Computed values

LAK on r²SCAN geometries run on low-density a-InGaZnO4 model with ρ = 5.53 g·cm⁻³, O vacancy (charge +1; the missing O was bonded to 2 In and 2 Ga; nearest metals Ga at 1.9 Å, In at 2.1 Å, Ga at 2.5 Å, In at 2.6 Å and Ga at 3.4 Å) (remark: not checked against measurements; a learned potential made the glass; this form is never the stable one in HSE06) finished: standard deviation of the whole ESR pattern from In, Ga and H hyperfine splittings = 107.3 mT, standard deviation of the whole ESR pattern from In, Ga and H hyperfine splittings (without the nucleus that adds most) = 63.0 mT, participation ratio of the spin (as a share of a cell of about 170 atoms) = 0.049